| formula | space group | system | method | remark | result |
|---|---|---|---|---|---|
| D019 Fe3Ge | #194 | (10-11) slab, 12.0 Å film | GGA-PBEsol | - | net magnetization 1.6 μ_B/atom |
| orthorhombic Pd3Bi | #51 | neutral vacant Pd site (site 3 of 4), 32-atom cell, Bi-rich | HSE | doubtful: it includes the strain energy of another functional's geometry | E_f 0.4 eV |
| tetragonal Y2CoNi3Si4 | #115 | - | optPBE-vdW | doubtful: the average over energy may be far from the value at the Fermi level itself, and can even change the other way | density of states within about 0.4 eV of the Fermi energy 0.544 states/eV per atom |
| rhombohedral Sb3Te2 | #166 | - | vdW-DF-C09 | - | density of states within about 0.2 eV of the Fermi energy 0.543 states/eV per atom |
| hexagonal Y3CoAlS7 | #173 | - | HSE | - | largest atomic spin magnetic moment 1.027 Bohr magnetons |
| Mg2Cd3STe4 | Cm | - | r²SCAN | doubtful | orientationally averaged effective hole mass (harmonic average) 0.353 mₑ |
| tetragonal FeRhNi2 | #139 | (100) slab, 7.1 Å film | HSE | - | net magnetization 1.5 μ_B/atom |
| monoclinic ordered InP0.8Sb0.2 | #8 | (010) slab, 6.4 Å film | GGA-PBEsol | - | calculated lowest direct bandgap 0.739 eV |
| tetragonal cupric oxide | #131 | Br on the O site, 1 in 16 | r²SCAN | - | ΔE_sub 2.8 eV |
| SrY3Zn4 | P4/mmm | Zr substituting for Sr, 1 in 4 | GGA-PBEsol | - | ΔE_sub -0.2 eV |
| MoP | P3m1 | Sb substituting for Mo, 1 in 18 | r²SCAN | - | ΔE_sub 5.5 eV |
| tetragonal CaAgAl3 | #107 | - | v2-sregTM | - | density of states within about 0.4 eV of the Fermi energy 0.358 states/eV per atom |